Simulation summary

1. the first transition state in the aqueous cleavage of the B-O bond of B(OH)2-OSi(OH)3 (a cluster model of borosilicate glass) by acid hydrolysis with H3O⁺, 6 further explicit waters, etchant at 1 mol/L, associative path; at this point: B-O forms: B3LYP-D4/C-PCM B-O distance (bond to the leaving group) 1.385 Å, magnitude of the imaginary frequency 214 cm-1, B-O distance (forming bond) 2.044 Å, angle between the forming bond and the bond to the leaving group 99 degrees
2. first intermediate in the aqueous cleavage of the B-O bond of BF2-OSi(OH)3 (a cluster model of borosilicate glass) by H3PO4 with H3O⁺, 3 further explicit waters, etchant at 1 mol/L, its parts already together, associative path; at this point: adduct: B3LYP-D4/C-PCM B-O distance (bond to the leaving group) 1.428 Å
3. intermediate in the aqueous cleavage of the B-O bond of BF2-OSi(OH)3 (a cluster model of borosilicate glass) by H2PO4⁻, 3 further explicit waters, etchant at 1 mol/L, associative path; at this point: adduct: B3LYP-D4/C-PCM B-O distance (bond to the leaving group) 1.436 Å